DFT results

| crystal | space group | case | method | result | experimental value |
|---|---|---|---|---|---|
| CuFe4Ni3 | I4/mmm | (101) surface | DFT (r2SCAN) | surface energy per unit area 2.26 J/m^2 | - |
| AuBiPb2S5Sr | Cm | - | hybrid DFT (HSE06) | calculated energy band gap 1.62 eV | - |
| SZr2 | P63/mmc | - | DFT (r2SCAN) | bulk modulus B_0 125 GPa | - |
| YBeTaO5 | C2/c | - | r2SCANh | ΔH_f -3.34 eV per atom | - |
| O4SbV | C2/c | carriers: holes | hybrid DFT (HSE06) | hole mass m_h along the lowest-mass direction with the HSE06 hybrid functional 0.52 mₑ; largest eigenvalue of the HSE06 hole effective mass tensor 4.57 mₑ; assured hole density-of-states effective mass (HSE06) 2.49 mₑ; valence-band N_v*K* at the HSE06 level 6.6; assured N_v*K* for holes (HSE06) 3.5; minimum same-k energy spacing between the topmost valence band and the next near the valence band maximum in HSE06 0.84 eV | - |
| Al5As2 | P-4m2 | - | DFT (r2SCAN) | mean atomic volume 19.9 Å3/atom | - |
| Nb2Ge | Pnma | - | r2SCAN with the coupling to phonons | electronic specific heat coefficient γ calculated with r2SCAN 3.13 mJ/(mol K²) | - |
| CPa | I41md | - | DFT (r2SCAN) | ρ_calc 12.60 g/cm^3; energy relative to competing phases 450 meV/atom; cohesive energy 7.12 eV per atom; DOS at the Fermi level 0.98 per eV per atom | - |
| Ag2CuS4Ta | Pmn21 | (120) surface | r2SCAN+rVV10 | surface energy per unit area 0.34 J/m^2 | - |
| Ca4Si7Zn | P-6m2 | - | PBEsol with the coupling to phonons | linear specific heat coefficient 20.70 mJ/(mol K²) | - |
| NaTe3W3 | P63/m | - | r2SCAN+rVV10 | ρ_calc 9.22 g/cm^3; energy relative to competing phases 13 meV/atom; cohesive energy 5.12 eV per atom; DOS at the Fermi level 0.16 per eV per atom | - |
| Ba3O6Te | I41/a | temperature: 300 | r2SCAN+rVV10 | c-axis κ_lat at 300 K from first-principles Boltzmann transport (r²SCAN) 0.82 W/(m·K) | - |
| CuPS | Pnma | (010) surface | r2SCAN+rVV10 | E_vac − E_F 5.30 eV | - |
| BaSr3Zn4Sn19 | R3m | temperature: 300 | r2SCAN+rVV10 | c-axis κ_lat at 300 K from first-principles Boltzmann transport (r²SCAN) 0.35 W/(m·K) | - |
| AgGa3 | Pm-3m | (111) surface | r2SCAN+rVV10 | surface energy per unit area 0.46 J/m^2 | - |
| AsNbO5 | P212121 | - | DFT (r2SCAN) | mean atomic volume 15.2 Å3/atom | - |
| TaNbMn2Co4 | P4/mmm | - | DFT (r2SCAN) | ΔH_f -0.26 eV per atom | - |
| NO2SrW | Pmma | - | DFT (r2SCAN) | total magnetic moment per atom 0.00 Bohr magnetons per atom | - |
| Bi2SnTe4 | R-3m | - | r2SCAN+rVV10 | ε(0) 125.7 | - |
| ordered SiTe0.5S0.5 | P1 | temperature: 300 | r2SCAN+rVV10 | κ_L along the highest-κ direction at 300 K (r2SCAN, BTE) 4.75 W/(m·K); directionally averaged lattice thermal conductivity κ_l at 300 K for a monoisotopic composition (Peierls–Boltzmann equation, r2SCAN) 3.41 W/(m·K); four-phonon scattering fraction for heat-carrying modes at 300 K from the Boltzmann transport equation with r2SCAN 14.3 %; Λ_50 at 300 K (phonon BTE, r2SCAN) 20.6 nm; κ_L along a at 300 K (BTE, r2SCAN) 4.74 W/(m·K); lattice thermal cond. κ_latt ∥ b (T = 300 K, r2SCAN, Boltzmann eq.) 4.59 W/(m·K) | - |
| beta-B2O3 | - | temperature: 300, bands: hse06, carriers: electrons, doping: 19 | phonons at Γ and the response to a field (r2SCAN) | static relative permittivity supplied to AMSET 6.2; effective polar phonon frequency in energy units 137 meV | - |
| Ba3O7Ti2 | Fmm2 | - | DFT (r2SCAN) | ε(0) 36.4 | - |
| SiC | Pnnm | (100) surface | DFT (r2SCAN) | VBM depth below vacuum 5.72 eV | SiC (cubic, F-43m): ionisation energy 7 eV (photoemission threshold) |
| Cd2MgSb4Zn | Pc | temperature: 600, bands: hse06, carriers: holes, doping: 19 | r2SCAN's bands fitted to HSE06's (with spin-orbit coupling) | E_g of the adopted band structure in HSE06 with spin-orbit interaction 0.56 eV | - |